First-principles data

Si (Fd3̄m), F interstitial at the 90° Shockley partial dislocation, Burgers vector 1/6⟨112⟩, line along ⟨110⟩, glide plane (111), core structure: glide set, with the single-period reconstruction, one defect per 15.4 Å of line by r2SCAN (remark: this method missed its lab check; the clean core has a lower form, which was corrected for) -> defect–dislocation interaction energy at defect charge q = +1, with attraction counted as positive 0.83 eV, defect–dislocation interaction energy at defect charge q = -1, with attraction counted as positive 1.01 eV